[r²SCAN+rVV10] Cs2PtAs (Amm2): mean atoms-in-molecules (AIM) charge on Cs = 0.71 e, mean atoms-in-molecules (AIM) charge on Pt = -0.76 e, mean atoms-in-molecules (AIM) charge on As = -0.65 e